clean platinum (111) surface, HfCl4 adsorbed on a full inhibitor layer of acetylacetone (enol) (bound by Hacac → C5H7O2* + ½ H2; 2.4 per nm²), less one molecule per cell,, 1.67 nm² periodic slab, gas held at 10 Pa; transition-state theory on optB88-vdW//r2SCAN+rVV10 (remark: not checked against measurements; with estimated vibrations); log10 of the equilibrium fractional coverage by the intact molecule, ignoring reactions (250 °C) 0.0
amorphous InGaZnO4 (cooled at 3 K/ps), Ga atom (bonded to 4 O; 3.00 Å from the defect) at an O vacancy holding one H (charge +1; as H on metal; the missing O was bonded to 1 In, 1 Ga and 2 Zn; nearest metals Zn at 1.7 Å, Zn at 1.8 Å, Ga at 2.1 Å, In at 3.0 Å and Zn at 3.2 Å); HSE06 on r2SCAN geometries (remark: such values missed their lab check; a learned potential made the glass; includes a lasting rearrangement of the glass); quadrupole coupling C_Q of ⁷¹Ga 16.3 MHz
BuNH2 adsorbed on bare β-Mo2N(001), intact molecule, surface coverage 0.69 nm^-2; r2SCAN+rVV10 (remark: the surface is metastable, as it has a lower form); deformation energy of the surface 0.13 eV; deformation energy of the adsorbate 0.07 eV; interaction energy of the deformed adsorbate and surface -2.00 eV; nonlocal dispersion term of the adsorption energy -0.52 eV
anatase TiO2:Al,Li (2 Al replacing Ti, 2 interstitial Li, 8-formula-unit cell), most stable configuration found, cell and ions fully relaxed, P-4m2 symmetry; r2SCAN+rVV10 (remark: not checked against measurements); effective coordination number of Al 6; largest displacement of Al from its ideal site 0.00 Å; largest displacement of O from its ideal site 0.09 Å; mean bond length of Li 1.915 Å; shortest bond of Li 1.915 Å; effective coordination number of Li 4
Al2O3 (amorphous, 7.2 surface OH per nm²), surface O atom (bonded to 3 Al; 3.3 Å below the adsorbate-free surface's top heavy atom) beside intact adsorbed CF2, at a coverage of 0.90/nm²; r2SCAN on r2SCAN+rVV10 geometries (remark: one small patch, and a learned potential made the glass; the surface is metastable, as it has a lower form; at best metastable, as a reacted form is lower; a bond of the surface opens); Bader charge of O (ground state) -1.67 e; Bader charge of O (with the core hole, counting its charge) -0.95 e
intermediate in the aqueous cleavage of the Si-H bond of Si(OSiH3)(SiH3)2-H (a cluster model of silicon's native oxide) by water, 3 further explicit waters, in pure water, associative path; at this point: adduct; B3LYP-D4/C-PCM; Si-H distance (bond to the leaving group) 1.484 Å
amorphous gallium zinc oxide (Ga:Zn = 1:2 in atomic ratio) with interstitial hydrogen, mean across sites; r2SCAN + transition-state theory (remark: a learned potential made the glass; not checked against measurements; in r2SCAN it would probably ionise first at some sites); log10 of the lowest-barrier hop's rate per second (charge -1, H moves among the metals, at 100 °C) 2.3; log10 of the lowest-barrier hop's rate per second (charge -1, H moves among the metals, at 250 °C) 5.4; log10 of the lowest-barrier hop's rate per second (charge -1, H moves among the metals, at 400 °C) 7.2
alpha-calcium fluoride, hydrogen–oxygen defect pair (H_i–O_F), most stable configuration of each charge state; r²SCAN (remark: the supercell may bias an open shell's anisotropy; not checked against measurements); lowest principal value of the elastic dipole (positive if it expands the crystal) (charge +1, Fermi level at the valence band top) 0.6 eV; middle principal value of the elastic dipole (positive if it expands the crystal) (charge +1, Fermi level at the valence band top) 3.5 eV; highest principal value of the elastic dipole (positive if it expands the crystal) (charge +1, Fermi level at the valence band top) 8.0 eV
H-precovered 4H-SiC(000-1) surface with bilayer steps, bare only where the reaction needs open sites, reaction SiH2Cl* + H* → SiH2* + HCl(g) (elimination from an adsorbed fragment; the group's Cl leaves with the other site's H, and its Si atom bonds to that site) at an atom of a step's edge and the lower terrace's nearest (Si-SiH2Cl and C-H), in-plane supercell area 2.62 nm²; ωB97M-V//r2SCAN+rVV10 (remark: not checked against measurements); reaction energy (to the separated products) 1.78 eV; reaction energy (to the adsorbed products, before desorption) 1.51 eV; desorption energy of the gaseous product 0.27 eV
interstitial O in amorphous In-Ga oxide (In:Ga = 1:2), mean over sites; DD-PBE0 (remark: a learned potential made the glass; not checked against measurements, and a related check on crystals missed); transition level below conduction band (0/-2) 1.69 eV; transition level above valence band (0/-2) 2.25 eV
Be–Ir pair (neutral atoms, isolated), pair energy minus the sum of the isolated-atom energies, lowest state found; scalar-relativistic MP2 (remark: not checked against measurements; lacks spin-orbit coupling, which matters here); interaction energy (1.3 Å apart) 5.694 eV; interaction energy (1.4 Å apart) 1.844 eV; interaction energy (1.5 Å apart) -0.555 eV
amorphous In-Ga-Zn oxide (In:Ga:Zn = 4:2:3), O atom (bonded to 2 In, 1 Ga and 1 Zn; 2.81 Å from the defect) at interstitial H (charge -1; as a hydroxyl; nearest metals Zn at 2.7 Å, Ga at 2.7 Å, Zn at 2.7 Å, In at 2.8 Å and In at 3.0 Å); HSE06 on r2SCAN geometries (remark: such values missed their lab check; a learned potential made the glass; metals trap two of the electrons, and in HSE06 such forms are almost never as stable as charge +1; includes a lasting rearrangement of the glass); quadrupole coupling C_Q of ¹⁷O 2.57 MHz
gas-phase dissociation Fe(allyl)2 → Fe(allyl) + allyl; ωB97M-V//ωB97X-D3(BJ) (remark: not checked against measurements; a ground state's spin is unsure); bond dissociation energy at 0 K 3.25 eV
perovskite-structured BaZrO3, (001) film at +1% biaxial strain, space group Fmmm, pseudocubic axes a ≤ b; LDA (remark: the same calculation in r2SCAN+rVV10 missed its lab check; its symmetry isn't settled; r2SCAN+rVV10 missed a lab check of how strain shifts anatase's soft mode); soft-mode frequency along a 114 cm-1; soft-mode frequency along b 101 cm-1; soft-mode frequency along c 108 cm-1; soft-mode share of the ionic permittivity along a 0.55; soft-mode share of the ionic permittivity along b 0.66; soft-mode share of the ionic permittivity along c 0.53
Fe-for-Ga substitution at the (10-10) 180° domain wall of wurtzite-structure GaN, IDB* zigzag wall, q = 0, 99 Å² of wall per defect; r2SCAN+rVV10; shortest bond of Fe (at its best place at the wall) 1.95 Å; Bader charge of Fe (at its best place at the wall) 1.53 e; magnetic moment of Fe (at its best place at the wall) 3.89 μB; shortest bond of Fe (in its preferred domain) 1.96 Å; Bader charge of Fe (in its preferred domain) 1.54 e; magnetic moment of Fe (in its preferred domain) 3.90 μB
gas-phase dissociative electron attachment e⁻ + BMeI2 → BMeI⁻ + I; ωB97M-V//ωB97X-D3(BJ) (remark: not checked against measurements); thermochemical threshold energy at 0 K 2.38 eV
the reaction Zr(CH3)Cp2* → Zr(CH3)(Cp)* + (Cp)* on Si-terminated ZrSi2(021) (axes c < a < b); RPBE//rev-vdW-DF2 (remark: this method puts whole depositions too far uphill); reaction energy (each species adsorbed separately) -0.19 eV
zinc-blende BP in F-43m, interstitial N, charge +1, no free-carrier scattering, 1e20 defects/cm³, 300 K, relaxation-time approximation; r2SCAN + T-matrix and Boltzmann transport (remark: this method missed its lab check on dopants that give free carriers); phonon frequency (below which 50% of the heat is carried) 3.4 THz; phonon mean free path (below which 50% of the heat is carried) 750 nm
monoclinic HfO2 in P21/c, Zr on Hf's site next to a vacancy of O, on the O site with 3 Hf neighbours at a mean 2.08 Å, net spin 0 μB at charge +2 and 1 μB at charge +1; DD-r2SCAN + one-dimensional multiphonon theory with HSE06 coupling (remark: from an extrapolated curve; other routes probably dominate; such values missed their lab check badly, and real capture can be far faster); direct multiphonon capture cross-section at 300 K (electron capture at charge +2) 2e-19 cm²
clean ruthenium (0001) surface, bis(ethylcyclopentadienyl)ruthenium adsorbed on a full inhibitor layer of CF3COOH (bound by CF3COOH → C2O2F3* + ½ H2; 6.3 per nm²), less one molecule per cell,, 1.57 nm² periodic slab, gas held at 10 Pa; transition-state theory on r2SCAN+rVV10 (remark: not checked against measurements; the inhibitors move aside, over an unknown barrier; with estimated vibrations); log10 of the equilibrium fractional coverage by the intact molecule, ignoring reactions (250 °C) -6.1
gas-phase reaction PtMe2(cod) → PtMe2 + cod, cod: 1,5-cyclooctadiene; a collision-limit estimate on ωB97M(2)//PBE0-D3(BJ) (remark: not checked against measurements); log10 of an upper bound on the high-pressure rate constant in s⁻¹ (200 °C) -8.2; log10 of an upper bound on the high-pressure rate constant in s⁻¹ (300 °C) -3.2; log10 of an upper bound on the high-pressure rate constant in s⁻¹ (400 °C) 0.2
gaseous Cu(acac)(PF3)⁺, doublet, cation of: (acetylacetonato)(trifluorophosphine)copper; ωB97X-D3(BJ); Hirshfeld charge on the Cu atom 0.40 e; Hirshfeld charge on the acetylacetonato ligand 0.41 e; Hirshfeld charge on the trifluorophosphine ligand 0.19 e; Hirshfeld spin population on the Cu atom 0.01; Hirshfeld spin population on the acetylacetonato ligand 0.98; Hirshfeld spin population on the trifluorophosphine ligand 0.00
bare Cu(111), surface Cu atom (bonded to 9 Cu, and to O of the adsorbate; 0.1 Å above the adsorbate-free surface's top heavy atom; one of 2 alike) beside intact adsorbed MoO2Cl2, coverage 1.14 per nm²; PBEsol ΔSCF on r2SCAN+rVV10 geometries (remark: its lab check passed, but had no case like this; partly dissociated, with a bond stretched by over 18%; at best metastable, as a reacted form is lower); core-level Cu 2p3/2 binding energy (from the Fermi level, calibrated to one measured line) 932.56 eV; core-level Cu 2p3/2 binding-energy shift (relative to the substrate's own line) -0.25 eV
amorphous In-Ga-Zn oxide (In:Ga:Zn = 4:1:1), In atom (bonded to 4 O and 1 H; to 5 O without the defect; 2.03 Å from the defect) at an O vacancy holding one H (charge +1; as H on metal; the missing O was bonded to 4 In; nearest metals In at 2.0 Å, In at 2.1 Å, In at 2.2 Å, In at 2.8 Å and In at 3.7 Å); HSE06 on r2SCAN geometries (remark: such values missed their lab check, which had only other elements; a learned potential made the glass); quadrupole coupling C_Q of ¹¹⁵In 313 MHz